{"formula": "Ta2Pd", "sg": "No. 139", "xc": "r²SCAN", "volume per atom [Å3/atom]": 17}